adsorbed H2O on W(110) by rev-vdW-DF2 -> shortest adsorbate-to-substrate O–W bond distance 2.29 Å, oxygen–hydrogen bond length in the adsorbate 0.98 Å
isolated neutral Se–Pb atom pair, ΔE = E_pair − ΣE_atom, lowest electronic state identified by scalar-relativistic LDA (remark: not checked against measurements) -> interaction energy at a separation of 0.8 Å 622.5 eV, interaction energy at a separation of 0.9 Å 381.2 eV, interaction energy at a separation of 1 Å 236.1 eV
zinc-blende Si0.5Ge0.5, silicon–germanium divacancy (v_{Si}–v_{Ge}), an ordered alloy, charge -3, spin 1/2, about C1 symmetry, nucleus: Ge with 3 Si at 2.42 to 2.44 Å, with the most spin by DFT-HSE06 (remark: sensitive to the k-mesh; the isotropic part lacks core polarization) -> isotropic ⁷³Ge hyperfine constant -217 MHz, ⁷³Ge axial hyperfine parameter b (defined by A∥ = a + 2b) -12.5 MHz
amorphous In-Ga-Zn oxide (In:Ga:Zn = 2:1:3), O atom (bonded to 4 In; 3.75 Å from the defect) at an O vacancy (charge 0; the missing O was bonded to 2 In and 1 Zn; nearest metals Zn at 1.7 Å, In at 1.9 Å, In at 2.1 Å, In at 3.3 Å and Zn at 3.5 Å) by LAK on r2SCAN geometries (remark: such values missed their lab check; a learned potential made the glass; it may ionize in a larger cell) -> C_Q(¹⁷O) -1.86 MHz
gas-phase dissociation AlMe3(OMe2) → AlMe2(OMe2) + CH3 by B2GP-PLYP-D3(BJ)//ωB97X-D3(BJ) (remark: not checked against measurements) -> bond strength (BDE, 0 K) 3.62 eV
α-cristobalite SiO2(101) with 4.9 single silanols per nm², C atom (in C4H12NSi; bonded to N and 3 C) of the adsorbed product of the step O-H* + SiH2(NHtBu)2 → O-SiH2(NHtBu)* + tBuNH2, coverage 0.61 per nm² by r2SCAN ΔSCF on r2SCAN+rVV10 geometries (remark: its lab check passed, but had no case like this; the product may have lower forms) -> EB(C 1s) (adsorbate-free surface E_vac = 0, calibrated to one experimental line) 291.67 eV
clean monoclinic HfO2(001) slab, surface O atom (bonded to H and 2 Hf; donating an H bond to F; 0.1 Å above the adsorbate-free surface's top heavy atom) beside reacted HF (split into F (on Hf) and H (on O)), surface coverage 0.95 nm⁻² by PBEsol ΔSCF on r2SCAN+rVV10 geometries (remark: its lab check passed, but had no case like this; the surface is metastable, as it has a lower form; other products may be lower) -> EB(O 1s) (adsorbate-free surface E_vac = 0, calibrated to one experimental line) 537.53 eV, O 1s chemical shift referenced to the substrate's own O 1s line 1.34 eV
isolated Al adatom at an Si-alloyed B-type step edge on Al(111) (Si in alternate edge sites) by RPBE (remark: the same calculation in r2SCAN+rVV10 missed its lab check on barriers; a lower route may have been missed; the added element's arrangement is assumed) -> activation energy for adatom hopping on the upper terrace 0.101 eV, migration barrier along the step bottom, by hopping 0.342 eV, hopping barrier for interlayer transport down the step, measured from the upper-edge site 0.016 eV, Ehrlich-Schwoebel (ES) barrier, hopping mechanism, as descent saddle minus terrace saddle -0.205 eV, push-out barrier for step descent, from the upper edge 0.073 eV, Schwoebel barrier for exchange at the step edge (descent saddle less terrace saddle) -0.148 eV